{"formula": "clean, distorted cubic TaN(100) surface", "case": "surface Ta atom (bonded to 5 N, and to 2 F and W of the adsorbate; level with the adsorbate-free surface's top heavy atom) beside intact adsorbed WF6, θ = 0.65 nm⁻²", "xc": "r2SCAN ΔSCF on r2SCAN+rVV10 geometries", "remark": "its lab check passed, but had no case like this; the thin slab distorts; the surface is metastable, as it has a lower form; a lower magnetic state wasn't used; the slab is probably too thin, so it may be 0.4 eV off; a bond of the surface opens", "ΔBE(Ta 4f7/2) vs. the substrate peak [eV]": 0.14, "initial-state term of ΔE_B(Ta 4f7/2) relative to the substrate line [eV]": -0.30, "Ta 4f7/2 final-state shift vs. the substrate line [eV]": 0.44}